r²SCAN run on stannite Cu2HgSiTe4 [I-42m] finished: volume = 28 Å³ per atom
r²SCAN run on Mg3SiTe16Zn12 [I-4m2] finished: volume = 30 Å³ per atom